Q: What does r2SCAN give for Ge migration by the interstitial mechanism in W2C [P-31m] (remark: not checked against measurements)?
A: The migration barrier within the (001) plane is 0.83 eV, the migration energy for three-dimensional diffusion is 2.38 eV and the dissolution energy of Ge at the rate-limiting saddle point (reference: bulk germanium) is 6.11 eV.

Task: estimate the PBEsol result for diffusion of the interstitial N along the Σ5 (310)[001] symmetric tilt grain boundary in fluorite NiSi2 (remark: not checked against measurements).
Answer: migration energy barrier in the [001] direction 1.40 eV, migration energy barrier in the [1-30] direction 1.68 eV, excess migration barrier over bulk for the easiest direction 1.05 eV and migration barrier in the easiest direction minus the bulk's, plus the segregation energy -0.72 eV

Task: estimate the optB86b-vdW on r²SCAN geometries result for rhenium diffusing by the vacancy mechanism in Ru2Al3 [I4/mmm, no. 139] (replacing aluminum, with an aluminum-site vacancy as its partner) (remark: not checked against measurements; activation energies built on it missed their lab check).
Answer: migration barrier within the (001) plane 1.09 eV, upper limit on the migration energy for diffusion in all three dimensions 3.79 eV and energy of the highest solute–vacancy exchange transition state above the lowest-energy solute–vacancy pair 1.09 eV

Task: estimate the PBEsol on r²SCAN geometries result for rhenium hopping between interstitial positions in TaN [P-62m, no. 189] (remark: not checked against measurements).
Answer: diffusion barrier along [001] 2.24 eV and migration energy for three-dimensional diffusion 3.03 eV

Task: estimate the DD-PBE0 result for diffusion of the O self-interstitial along the Σ13 (510)[001] symmetric tilt grain boundary in rock-salt MgO (charge state q = -2) (remark: the same calculation in r2SCAN missed its lab check; no finite-size charge correction).
Answer: migration energy barrier in the [001] direction 0.51 eV

Q: What does HSE06 give for molybdenum hopping between interstitial positions in hafnon (HfSiO4) (path: the lowest for long-range travel along one line, charge +2) (remark: not checked against measurements)?
A: The E_m is 1.09 eV and the migration volume (positive if pressure raises the barrier) is 3.1 Å^3.

Q: What does PBEsol on r²SCAN geometries give for iridium hopping between interstitial positions in TiSi2 [Fddd, no. 70] (lattice parameters a < b < c) (remark: not checked against measurements)?
A: The migration energy for three-dimensional diffusion is 1.09 eV and the dissolution energy of Ir at the rate-limiting saddle point (reference: bulk iridium) is 3.09 eV.

Task: estimate the PBEsol result for vacancy-assisted diffusion of substitutional fluorine on oxygen sites in wurtzite BeO [P63mc, no. 186] (path: the lowest for long-range travel within one plane, charge +1) (remark: not checked against measurements).
Answer: E_m 4.34 eV